According to r²SCAN, one N atom replacing one O atom in amorphous Ga-Zn oxide (Ga:Zn atomic ratio 2:1) (charge 0, with N bonded to Ga at 1.96 Å, Zn at 1.97 Å, Ga at 2.03 Å, Zn at 2.07 Å) (remark: a learned potential made the glass) has a net atomic charge of that N from Bader analysis of -1.26 e.
According to r²SCAN, one N atom replacing one O atom in amorphous Ga-Zn oxide (Ga:Zn atomic ratio 5:1) (charge state 0, bonded neighbors of N: Ga (1.85 Å), Ga (1.88 Å), Zn (2.00 Å)) (remark: a learned potential made the glass) has a net atomic charge of that N from Bader analysis of -1.19 e.
At the r²SCAN level, the O-site N dopant in amorphous InGaZnO (In/Ga/Zn = 10/1/1) (q = 0, N bound to Ga (1.90 Å), In (2.06 Å) and In (2.19 Å)) (remark: a learned potential made the glass) shows a net atomic charge of that N from Bader analysis of -1.15 e.
At the r²SCAN level, substitutional N at the O site in amorphous In2O3 (charge 0, with N bonded to In at 2.09 Å, In at 2.10 Å, In at 2.23 Å, In at 2.35 Å) (remark: a learned potential made the glass) shows a net atomic charge of that N from Bader analysis of -1.21 e.
At the r²SCAN level, the O-site N dopant in amorphous InGaZnO (In/Ga/Zn = 1/1/4) (charge state 0, bonded neighbors of N: Ga (1.86 Å), Ga (1.88 Å), Zn (1.94 Å)) (remark: a learned potential made the glass) shows a net atomic charge of that N from Bader analysis of -1.24 e.
At the r²SCAN level, N on O's site in amorphous In-Ga-Zn oxide (In:Ga:Zn = 2:1:2) (charge 0, with N bonded to Ga at 1.85 Å, Zn at 1.93 Å, In at 2.12 Å) (remark: a learned potential made the glass) shows a net atomic charge of that N from Bader analysis of -1.17 e.
According to r²SCAN, N on O's site in amorphous In-Ga-Zn oxide (In:Ga:Zn = 2:1:1) (charge 0, with N bonded to Ga at 1.85 Å, Zn at 1.93 Å, In at 2.12 Å) (remark: a learned potential made the glass) has a net atomic charge of that N from Bader analysis of -1.13 e.
At the r²SCAN level, N on O's site in amorphous In-Zn oxide (In:Zn = 1:1) (charge 0, with N bonded to In at 2.08 Å, In at 2.09 Å, In at 2.19 Å) (remark: a learned potential made the glass) shows a net atomic charge of that N from Bader analysis of -1.15 e.
According to r²SCAN, the O-site N dopant in amorphous InGaZnO (In/Ga/Zn = 1/4/1) (charge state 0, bonded neighbors of N: Ga (1.87 Å), Ga (1.92 Å), Zn (1.94 Å)) (remark: a learned potential made the glass) has a net atomic charge of that N from Bader analysis of -1.15 e.
According to r²SCAN, N on O's site in amorphous In-Zn oxide (In:Zn = 5:1) (charge 0, with N bonded to In at 2.07 Å, In at 2.09 Å, In at 2.15 Å) (remark: a learned potential made the glass) has a net atomic charge of that N from Bader analysis of -1.12 e.
According to r²SCAN, the O-site N dopant in amorphous InGaZnO (In/Ga/Zn = 2/1/3) (q = 0, N bound to Ga (1.95 Å), In (2.13 Å) and In (2.21 Å)) (remark: a learned potential made the glass) has a net atomic charge of that N from Bader analysis of -1.13 e.
According to r²SCAN, a substitutional nitrogen impurity (N_O) in low-density (4.75 g cm⁻³) amorphous InGaZnO4 (charge 0, with N bonded to Ga at 1.88 Å, Zn at 1.94 Å, Zn at 1.98 Å, Zn at 2.00 Å) (remark: a learned potential made the glass) has a net atomic charge of that N from Bader analysis of -1.31 e.
At the r²SCAN level, N on O's site in amorphous Ga-Zn oxide (Ga:Zn = 1:1) (charge 0, with N bonded to Ga at 1.95 Å, Ga at 1.98 Å, Zn at 1.99 Å, Zn at 2.17 Å) (remark: a learned potential made the glass) shows a net atomic charge of that N from Bader analysis of -1.29 e.
At the r²SCAN level, the O-site N dopant in amorphous InGaZnO (In/Ga/Zn = 1/3/2) (charge 0, with N bonded to Ga at 1.87 Å, Zn at 1.91 Å, Ga at 1.91 Å) (remark: a learned potential made the glass) shows a net atomic charge of that N from Bader analysis of -1.17 e.
At the r²SCAN level, one N atom replacing one O atom in amorphous Ga-Zn oxide (Ga:Zn atomic ratio 1:2) (charge 0, with N bonded to Zn at 1.88 Å, Ga at 1.94 Å, Zn at 1.99 Å) (remark: a learned potential made the glass) shows a net atomic charge of that N from Bader analysis of -1.13 e.
At the r²SCAN level, the O-site N dopant in amorphous InGaZnO (In/Ga/Zn = 3/2/1) (charge 0, with N bonded to Ga at 1.90 Å, Zn at 1.92 Å, In at 2.15 Å) (remark: a learned potential made the glass) shows a net atomic charge of that N from Bader analysis of -1.18 e.
According to r²SCAN, the O-site N dopant in amorphous InGaZnO (In/Ga/Zn = 4/1/1) (charge state 0, N–In bond lengths 2.08, 2.21 and 2.22 Å) (remark: a learned potential made the glass) has a net atomic charge of that N from Bader analysis of -1.11 e.
At the r²SCAN level, the O-site N dopant in amorphous InGaZnO (In/Ga/Zn = 3/1/2) (charge 0, with N bonded to Ga at 1.89 Å, Zn at 1.94 Å, In at 2.11 Å, In at 2.50 Å) (remark: a learned potential made the glass; a lower form of another sort isn't counted) shows a net atomic charge of that N from Bader analysis of -1.21 e.
At the r²SCAN level, the O-site N dopant in amorphous InGaZnO (In/Ga/Zn = 4/2/3) (charge 0, with N bonded to Ga at 1.86 Å, Zn at 1.89 Å, In at 2.14 Å) (remark: a learned potential made the glass) shows a net atomic charge of that N from Bader analysis of -1.17 e.
At the r²SCAN level, one N atom replacing one O atom in amorphous In-Zn oxide (In:Zn atomic ratio 1:3) (charge 0, with N bonded to Zn at 1.95 Å, Zn at 1.98 Å, In at 2.17 Å, In at 2.39 Å) (remark: a learned potential made the glass) shows a net atomic charge of that N from Bader analysis of -1.23 e.
According to r²SCAN, one N atom replacing one O atom in amorphous In-Ga oxide (In:Ga atomic ratio 2:1) (q = 0, N bound to Ga (1.88 Å), In (2.13 Å) and In (2.21 Å)) (remark: a learned potential made the glass) has a net atomic charge of that N from Bader analysis of -1.17 e.
According to r²SCAN, one N atom replacing one O atom in amorphous Ga-Zn oxide (Ga:Zn atomic ratio 1:5) (charge state 0, N–Zn bond lengths 1.86, 1.88 and 1.96 Å) (remark: a learned potential made the glass) has a net atomic charge of that N from Bader analysis of -1.13 e.
At the r²SCAN level, the O-site N dopant in amorphous InGaZnO (In/Ga/Zn = 1/2/1) (charge state 0, bonded neighbors of N: Ga (1.92 Å), Ga (1.94 Å), Zn (2.09 Å)) (remark: a learned potential made the glass) shows a net atomic charge of that N from Bader analysis of -1.15 e.
At the r²SCAN level, the O-site N dopant in amorphous InGaZnO (In/Ga/Zn = 1/1/2) (charge state 0, bonded neighbors of N: Zn (1.88 Å), Zn (1.91 Å), In (2.11 Å)) (remark: a learned potential made the glass) shows a net atomic charge of that N from Bader analysis of -1.13 e.